Computed values

* a free-standing (011) film of 7 cation layers cut from non-polar orthorhombic (Pbcn) Hf0.5Zr0.5O2, indexed on a 4.9 × 5.7 × 5.2 Å cell, Hf and Zr in alternate planes, bare: one-shot HSE06 on r2SCAN+rVV10 orbitals and geometries (remark: this method missed its lab check; the k-mesh can miss a band edge) ionisation energy (from the bulk band edge, face with the higher vacuum level) 8.69 eV, ionisation energy (from the bulk band edge, face with the lower vacuum level) 8.45 eV